Formula; Case; Method; Remark; Thermodynamic energy threshold E_thr at 0 K [eV]
the gas-phase dissociative electron attachment e⁻ + TaMeCl2 → TaCl2 + CH3⁻; -; CCSD(T)//ωB97X-D3(BJ); "not checked against measurements; a ground state's spin is unsure"; 2.91
gas-phase DEA reaction IrFCl + e⁻ → IrCl⁻ + F; -; ωB97M-V//ωB97X-D3(BJ); "not checked against measurements; a ground state's spin is unsure"; 2.87
gas-phase dissociative ionization e⁻ + PH2(SMe) → PH(SMe)⁺ + H + 2 e⁻; -; B2GP-PLYP-D3(BJ)//ωB97X-D3(BJ); not checked against measurements; 10.64
reaction CClI(g) + e⁻ → CCl⁺(g) + I(g) + 2e⁻; -; ωB97M-V//ωB97X-D3(BJ); -; 10.62
gas-phase dissociative ionization e⁻ + SiH(NHtBu)2 → SiH(NHtBu) + NHtBu⁺ (rearranged) + 2 e⁻; -; PBE0-D3(BJ)//ωB97X-D3(BJ); not checked against measurements; 7.48
gas-phase dissociative electron attachment e⁻ + SnMe(OH)3 → SnMe(OH)2 + OH⁻; -; ωB97M-V//ωB97X-D3(BJ); not checked against measurements; 2.21
gas-phase dissociative ionization e⁻ + Rh(C5Me5)(cod) → Rh(cod) + C5Me5⁺ + 2 e⁻; cod: 1,5-cyclooctadiene; r2SCAN-D4//ωB97X-D3(BJ); not checked against measurements; 10.42
the gas-phase dissociative ionization e⁻ + Hf(tBu)Cl3 → Hf(tBu)Cl2⁺ (rearranged) + Cl + 2 e⁻; -; ωB97M-V//ωB97X-D3(BJ); not checked against measurements; 11.92
ion-pair production in the gas phase (e + S2F2 → SSF⁺ + F⁻ + e); parent molecule: disulfur difluoride; r2SCAN-D4//ωB97X-D3(BJ); not checked against measurements; 9.20
dissociative electron attachment to gas-phase TiF3(NH3) producing TiF3⁻ and NH3; -; PBE0-D3(BJ)//ωB97X-D3(BJ); not checked against measurements; 0.10
gas-phase dissociative electron attachment e⁻ + HfCpCl2 → HfCl2⁻ + Cp; -; CCSD(T)//ωB97X-D3(BJ); not checked against measurements; 3.29
the gas-phase dissociative electron attachment e⁻ + MoOCl(OiPr) → MoO(OiPr)⁻ + Cl; -; B2GP-PLYP-D3(BJ)//ωB97X-D3(BJ); not checked against measurements; 3.46